DFT results

amorphous mixed oxide of indium, gallium and zinc in the atomic proportions 1:3:6, 84 O atoms, defect-free quenched configuration #5 | HSE06 on r2SCAN geometries (remark: such values missed their lab check; a learned potential made the glass) | mean size of the quadrupole coupling C_Q of ¹⁷O (over all): 3.49 MHz | mean size of the quadrupole coupling C_Q of ¹⁷O (over the 32 bonded to 3 metals): 4.76 MHz | mean size of the quadrupole coupling C_Q of ¹⁷O (over the 51 bonded to 4 metals): 2.73 MHz
amorphous mixed oxide of indium, gallium and zinc in the atomic proportions 3:1:1, 98 O atoms, defect-free quenched configuration #6 | r2SCAN (remark: such values missed their lab check; a learned potential made the glass) | mean size of the quadrupole coupling C_Q of ¹⁷O (over all): 3.36 MHz | mean size of the quadrupole coupling C_Q of ¹⁷O (over the 43 bonded to 3 metals): 4.65 MHz | mean size of the quadrupole coupling C_Q of ¹⁷O (over the 55 bonded to 4 metals): 2.36 MHz
a-InGaO (In:Ga = 1:2), 108 O atoms, defect-free quenched configuration #4 | HSE06 on r2SCAN geometries (remark: such values missed their lab check; a learned potential made the glass) | mean size of the quadrupole coupling C_Q of ¹⁷O (over all): 4.68 MHz | mean size of the quadrupole coupling C_Q of ¹⁷O (over the 79 bonded to 3 metals): 5.35 MHz | mean size of the quadrupole coupling C_Q of ¹⁷O (over the 27 bonded to 4 metals): 2.61 MHz
amorphous In-Ga oxide (In:Ga = 1:5), 108 O atoms, defect-free, quenched sample 6 | r2SCAN (remark: such values missed their lab check; a learned potential made the glass) | mean size of the quadrupole coupling C_Q of ¹⁷O (over all): 5.23 MHz | mean size of the quadrupole coupling C_Q of ¹⁷O (over the 6 bonded to 2 metals): 5.11 MHz | mean size of the quadrupole coupling C_Q of ¹⁷O (over the 94 bonded to 3 metals): 5.40 MHz | mean size of the quadrupole coupling C_Q of ¹⁷O (over the 8 bonded to 4 metals): 3.38 MHz
amorphous mixed oxide of indium, gallium and zinc in the atomic proportions 2:3:1, 102 O atoms, defect-free quenched configuration #4 | r2SCAN (remark: such values missed their lab check; a learned potential made the glass) | mean size of the quadrupole coupling C_Q of ¹⁷O (over all): 4.36 MHz | mean size of the quadrupole coupling C_Q of ¹⁷O (over the 72 bonded to 3 metals): 4.97 MHz | mean size of the quadrupole coupling C_Q of ¹⁷O (over the 29 bonded to 4 metals): 2.81 MHz